{"formula": "Zr6TiBi2", "sg": "P-62m", "xc": "DFT (r2SCAN)", "quadrupole coupling size (Bi) [MHz]": 69.0, "highest NQR line (Bi) [MHz]": 11.5}
{"formula": "YNbGe", "sg": "P4/nmm", "xc": "DFT (r2SCAN)", "electrons per atom (filled shells, Ge 4p)": 3.1, "band centre from the Fermi level (filled shells, Ge 4p) [eV]": -2.54}
{"formula": "BaAgNbS4", "sg": "P2_1/m", "xc": "r²SCAN+rVV10", "bulk modulus [GPa]": 31}
{"formula": "PdGeS", "sg": "Pca2_1", "xc": "r²SCAN + SOC", "valence spin splitting [meV]": 13, "conduction spin splitting [meV]": 22}
{"formula": "PdPt9Zn2", "sg": "P4/mmm", "xc": "DFT (r2SCAN)", "elastic constant (C11) [GPa]": 307, "elastic constant (C12) [GPa]": 208, "elastic constant (C13) [GPa]": 206, "elastic constant (C33) [GPa]": 316, "elastic constant (C44) [GPa]": 94.9, "elastic constant (C66) [GPa]": 97.6}
{"formula": "CdNiGa4O8", "sg": "R3m", "xc": "hybrid DFT (HSE06)", "computed band gap [eV]": 2.52}
{"formula": "Sr2MgWN4", "sg": "Pmmn", "xc": "DFT (r2SCAN)", "hole mass (along a) [m_e]": 1.8, "hole mass (along b) [m_e]": 2.5, "hole mass (along c) [m_e]": 3.1}
{"formula": "Sr3Ir2Sn4", "sg": "C2/m", "xc": "DFT (r2SCAN)", "mean interband ε2 from 800 to 2500 nm": 23}
{"formula": "Sc2InAlC", "sg": "P4/mmm", "xc": "DFT (r2SCAN)", "states at the Fermi level [per eV per atom]": 0.13}
{"formula": "InGa2Sn2", "sg": "I4/mmm", "xc": "DFT (r2SCAN)", "mean Bader basin volume (In) [Å³]": 29.1, "mean Bader basin volume (Ga) [Å³]": 21.5, "mean Bader basin volume (Sn) [Å³]": 27.5}
{"formula": "Pt3BBi", "sg": "C2/m", "xc": "DFT (r2SCAN)", "permittivity at 633 nm (ε1)": 0.29, "permittivity at 633 nm (ε2)": 25}
{"formula": "PtAl8", "sg": "I4/mmm", "xc": "DFT (r2SCAN)", "nearest neighbours (Al–Al) [Å]": 2.73, "nearest neighbours (Pt–Al) [Å]": 2.76}
{"formula": "Ca2Pd3Ge2", "sg": "C2/m", "xc": "DFT (r2SCAN)", "interband ε2 (3 eV)": 9.9, "interband ε2 (5 eV)": 5.5}
{"formula": "Pd4Zn3", "sg": "R-3", "xc": "DFT (r2SCAN)", "mean interband ε2 from 800 to 2500 nm": 37}
{"formula": "CuMn2(PO4)3", "sg": "P-1", "xc": "r²SCAN+U", "volume [Å³ per atom]": 11.5}
{"formula": "Cs2MgCdP2", "sg": "P-4m2", "xc": "r²SCAN+rVV10 shifted to the HSE06 gap", "refractive index at 589 nm (across c)": 3.01, "refractive index at 589 nm (along c)": 2.85}